DFT results

P42/nmc-phase ZrO2 whose cation sites are 3.12% Ca and whose O sites are 1.56% vacant, the vacancies compensating the dopant, +1% biaxial strain relative to the polar phase's (111) plane, lowest-energy orientation for this phase, one Zr31CaO63 SQS cell; r2SCAN+rVV10; effective coordination number of calcium 6.6; mean Ca bond length 2.326 Å; effective coordination number of zirconium 6.5; mean Zr bond length 2.152 Å; effective coordination number of oxygen 3.3; mean O bond length 2.156 Å
Ca:Hf0.5Zr0.5O2 in the antipolar Pbca phase, 3.12 cation% Ca, with compensating V_O on 1.56% of O sites, +3% biaxial strain relative to the polar phase's (111) plane, lowest-energy orientation for this phase, one Zr16Hf15CaO63 SQS cell; r2SCAN+rVV10; effective coordination number of calcium 6.2; mean Ca bond length 2.357 Å; effective coordination number of hafnium 6.6; mean Hf bond length 2.145 Å; effective coordination number of zirconium 6.6; mean Zr bond length 2.164 Å